Computed values

reactant-side complex (gas-phase protolysis, Ti(NH₂)I₃ + NH₃ → Ti(NH₂)₂I₂ + HI), total electron spin 0 / ωB97M-V//ωB97X-D3(BJ) (remark: not checked against measurements) / H(298 K) − ΣH(free reactants, 298 K): -71.7 kJ/mol
reactant complex of the gas-phase oxidative addition Rh(EtCp) + HBr → RhH(EtCp)Br, triplet spin state / ωB97M-V//ωB97X-D3(BJ) (remark: not checked against measurements) / H(298 K) − ΣH(free reactants, 298 K): -55.6 kJ/mol
reactant complex of the gas-phase abstraction Rh(MeCp)(chd) + OH → Rh(cyclo[CH2CHCHCHCHCH])(MeCp) + H2O, doublet; chd: 1,3-cyclohexadiene / PBE0-D3(BJ)//ωB97X-D3(BJ) (remark: not checked against measurements) / H(298 K) − ΣH(free reactants, 298 K): -123.4 kJ/mol
product complex of the gas-phase protolysis MgCp2 + HCOOH → Mg(HCOO)Cp + CpH, total electron spin 0 / PBE0-D3(BJ)//ωB97X-D3(BJ) (remark: not checked against measurements) / H(298 K) − ΣH(free reactants, 298 K): -93.1 kJ/mol
the product complex of the gas-phase ligand exchange ReCl5 + SiH2I2 → ReCl4I + SiH2ClI, triplet / PBE0-D3(BJ)//ωB97X-D3(BJ) (remark: not checked against measurements; strong spin-orbit coupling is left out) / H(298 K) − ΣH(free reactants, 298 K): -43.4 kJ/mol
pre-reaction complex of the gas-phase ligand exchange HfHCl₃ + BH₃ → HfH₂Cl₂ + BH₂Cl, total electron spin 0 / ωB97M-V//ωB97X-D3(BJ) (remark: not checked against measurements) / H(298 K) − ΣH(free reactants, 298 K): -206.3 kJ/mol
the reactant complex of the gas-phase ligand exchange BH2Br + AlH3 → BH3 + AlH2Br, singlet / PW6B95-D3(BJ)//ωB97X-D3(BJ) (remark: not checked against measurements) / H(298 K) − ΣH(free reactants, 298 K): -131.9 kJ/mol
the product complex of the gas-phase protolysis Rh(CH2CHCHCH2)Cp + CH3CH2OH → Rh(CH2CHCHCH2)(CH3CH2O) + CpH, singlet / r2SCAN-D4//ωB97X-D3(BJ) (remark: not checked against measurements) / H(298 K) − ΣH(free reactants, 298 K): 69.3 kJ/mol
reactant-side minimum of Rh(acac)(CO) + HBr = RhH(acac)Br(CO), a gas-phase oxidative addition, singlet; acac: acetylacetonate / r2SCAN-D4//ωB97X-D3(BJ) (remark: not checked against measurements) / H(298 K) − ΣH(free reactants, 298 K): -86.7 kJ/mol
the reactant complex of the gas-phase protolysis SnCl4 + CH3C(O)OH → Sn(CH3C(O)O)Cl3 + HCl, singlet / PW6B95-D3(BJ)//ωB97X-D3(BJ) (remark: not checked against measurements) / H(298 K) − ΣH(free reactants, 298 K): -33.3 kJ/mol
entrance complex for the RuCl₃ + CH₃Cl abstraction channel of the gas-phase RuCl₄ + CH₃ reaction, doublet state / ωB97M-V//ωB97X-D3(BJ) (remark: not checked against measurements; a ground state's spin is unsure) / H(298 K) − ΣH(free reactants, 298 K): -89.4 kJ/mol
exit-channel complex of the gas-phase RhH(PF₃)₄ + CH₃ → Rh(PF₃)₄ + CH₄ abstraction, doublet state / r2SCAN-D4//ωB97X-D3(BJ) (remark: not checked against measurements) / H(298 K) − ΣH(free reactants, 298 K): -112.6 kJ/mol